First-principles data

cubic YRhTe in #216 by r2SCAN+rVV10 => ΔE_f -1.25 eV atom⁻¹
orthorhombic Na2PdSe2 (001) surface in #36 by r2SCAN+rVV10 => γ_surf 0.34 J/m^2